Computed values

Formula  Space group  Method  Remark  Energy of mixing ΔE_mix (reference states: NbIr and VIr, both in space group P4/mmm) [meV atom⁻¹]
Ir4V3Nb  I4/mmm, tetragonal  RPA@r2SCAN  doubtful: the cell and its end members may not have kept one structure  0.217